DFT results

transition-state theory on HSE06-D3(BJ)//r2SCAN+rVV10 with a ωB97M-V cluster correction predicts that the reaction Si3H8(g) → Si2H5* + SiH3* (dissociative adsorption) at the two atoms of the upper terrace's last dimer (bare Si and bare Si) on Si(001)-(2×1) with SB steps having rebonded edges and H passivation away from the reaction site (4.73 nm² cell) (remark: r2SCAN+rVV10 missed its lab check on barriers) has a log10 of the rate of crossing the barrier in s⁻¹ (from the gas at 1 Torr, per free site, 400 °C) of -0.3, a log10 of the rate of crossing the barrier in s⁻¹ (from the gas at 1 Torr, per free site, 600 °C) of -0.1, a log10 of the rate of crossing the barrier in s⁻¹ (from the gas at 1 Torr, per free site, 800 °C) of 0.1 and a log10 of the rate of crossing the barrier in s⁻¹ (from the gas at 1 Torr, per free site, 1000 °C) of 0.3.
transition-state theory on RPBE//r2SCAN+rVV10 gives the etch step (*O)3Si(OH) + SF4(g) → (*O)3SiF + SF3(OH)(g) (SF4 replacing OH) on hydroxylated α-cristobalite SiO₂(101) with 4.9 single silanols per nm² (1.63 nm² cell) (remark: r2SCAN+rVV10 missed its lab check on barriers) a log10 of the rate of crossing the barrier in s⁻¹ (from the gas at 1 Torr, per free site, 25 °C) of -18.7, a log10 of the rate of crossing the barrier in s⁻¹ (from the gas at 1 Torr, per free site, 250 °C) of -10.6 and a log10 of the rate of crossing the barrier in s⁻¹ (from the gas at 1 Torr, per free site, 600 °C) of -6.1.